Calculated properties

Task: estimate the HSE06 hybrid DFT result for a W atom occupying a Si lattice site in 3C-carborundum (3C polytype, charge +1, spin 1/2, about D2d symmetry, nucleus: C with 4 Si at 1.88 to 1.89 Å, 3.63 Å from the atom with the most spin, mean of 4 alike).
Answer: A_iso(¹³C) -0.79 MHz, anisotropic ¹³C HFC A_aniso (A∥ = A_iso + 2A_aniso) 0.26 MHz and Voronoi spin population of the atom 0.000 electrons

Q: What does DD-PBE0 on HSE06 geometries give for Au at a substitutional site in diamond (carbon) (charge +1, spin 1, about C3v symmetry, nucleus: C with 3 C at 1.50 Å and 1 Au at 1.90 Å, 1.9 Å from the atom with the most spin)?
A: The A_iso(¹³C) is -3.18 MHz, the anisotropic ¹³C HFC A_aniso (A∥ = A_iso + 2A_aniso) is -1.29 MHz and the Voronoi spin population of the atom is -0.003 electrons.